Simulation summary

Crystal  System  Method  Remark  Result
gas-phase reaction CH3CH2NH2 → CH2NH2 + CH3  -  CCSD(T)//PBE0-D3(BJ)  not checked against measurements  heat of reaction, ΔH, at 298 K 342.9 kJ mol⁻¹
homogeneous gas-phase protolytic reaction between WCl₄I₂ and HI producing WCl₃I₃ and HCl  -  ωB97M-V//ωB97X-D3(BJ)  this method missed its lab check on transition metals' reaction enthalpies  reaction enthalpy ΔH_r (298 K) 15.9 kJ mol⁻¹; reaction free energy ΔG at 100 °C and 1 bar 12.3 kJ mol⁻¹; reaction free energy ΔG at 200 °C and 1 bar 11.7 kJ mol⁻¹; reaction free energy ΔG at 300 °C and 1 bar 11.1 kJ mol⁻¹; reaction free energy ΔG at 400 °C and 1 bar 10.6 kJ mol⁻¹
the gas-phase protolysis TiH2F2 + H2 → TiH3F + HF  -  ωB97M-V//ωB97X-D3(BJ)  this method missed its lab check on transition metals' reaction enthalpies  reaction enthalpy ΔH_r (298 K) 218.8 kJ mol⁻¹; reaction free energy ΔG at 100 °C and 1 bar 212.2 kJ mol⁻¹; reaction free energy ΔG at 200 °C and 1 bar 210.6 kJ mol⁻¹; reaction free energy ΔG at 300 °C and 1 bar 209.1 kJ mol⁻¹; reaction free energy ΔG at 400 °C and 1 bar 207.7 kJ mol⁻¹
the gas-phase ligand exchange WOF4 + SiCl4 → WOClF3 + SiCl3F  -  PW6B95-D3(BJ)//ωB97X-D3(BJ)  not checked against measurements  reaction enthalpy ΔH_r (298 K) -28.5 kJ mol⁻¹
the gas-phase ligand exchange IrCl(CO)3 + SiH2Cl2 → IrH(CO)3 + SiHCl3  -  r2SCAN-D4//ωB97X-D3(BJ)  not checked against measurements  reaction enthalpy ΔH_r (298 K) -27.4 kJ mol⁻¹
Al(CH₃)₂Cl + CF₃ → Al(CH₂)(CH₃)Cl + CHF₃ (abstraction, gas phase)  -  PBE0-D3(BJ)//ωB97X-D3(BJ)  -  reaction enthalpy ΔH_r (298 K) -22.8 kJ mol⁻¹
GaF₃ + SiCl₃ → GaF₂ + SiCl₃F (abstraction, gas phase)  -  ωB97M-V//ωB97X-D3(BJ)  -  reaction enthalpy ΔH_r (298 K) -142.8 kJ mol⁻¹; reaction free energy ΔG at 100 °C and 1 bar -142.1 kJ mol⁻¹; reaction free energy ΔG at 200 °C and 1 bar -141.9 kJ mol⁻¹; reaction free energy ΔG at 300 °C and 1 bar -141.7 kJ mol⁻¹; reaction free energy ΔG at 400 °C and 1 bar -141.4 kJ mol⁻¹
gas-phase reaction WO₂Cl₂ + CH₃C(O)OH → WO₂(CH₃C(O)O)Cl + HCl  -  r2SCAN-D4//ωB97X-D3(BJ)  the same calculation in ωB97M-V missed its lab check on transition metals' reaction enthalpies  reaction enthalpy ΔH_r (298 K) -0.6 kJ mol⁻¹
the gas-phase reaction Hf(CH3O)(MeCp)2(CH3) + cyclo[CH2SiH2CH2SiH2] → Hf(CH2SiH2CH2SiH2(cyclo[CHCHCHCHC(CH3)]))(CH3O)(MeCp)(CH3)  second reactant: a molecular model of a carbosilane ring of two Si; surface modeled: a low-k organosilicate  ωB97M-V//ωB97X-D3(BJ)  not checked against measurements  reaction enthalpy ΔH_r (298 K) 38.5 kJ mol⁻¹; reaction free energy ΔG at 100 °C and 1 bar 96.1 kJ mol⁻¹; reaction free energy ΔG at 200 °C and 1 bar 113.1 kJ mol⁻¹; reaction free energy ΔG at 300 °C and 1 bar 130.2 kJ mol⁻¹; reaction free energy ΔG at 400 °C and 1 bar 147.4 kJ mol⁻¹
Ga(C₂H₅)₃ + SiH₃N(CH₃)₂ → Ga(N(CH₃)₂)(C₂H₅)₂ + SiH₃CH₂CH₃ (ligand exchange, gas phase)  -  r2SCAN-D4//ωB97X-D3(BJ)  not checked against measurements  reaction enthalpy ΔH_r (298 K) -23.0 kJ mol⁻¹
the gas-phase silylation RuCl4 + Si2Cl6 → Ru(SiCl3)Cl3 + SiCl4  -  PW6B95-D3(BJ)//ωB97X-D3(BJ)  not checked against measurements; a ground state's spin is unsure  reaction enthalpy ΔH_r (298 K) -133.6 kJ mol⁻¹
homogeneous gas-phase protolytic reaction between RhCl(CO)₂ and CH₃CH₂OH producing Rh(CH₃CH₂O)(CO)₂ and HCl  -  PW6B95-D3(BJ)//ωB97X-D3(BJ)  the same calculation in ωB97M-V missed its lab check on transition metals' reaction enthalpies  reaction enthalpy ΔH_r (298 K) 51.8 kJ mol⁻¹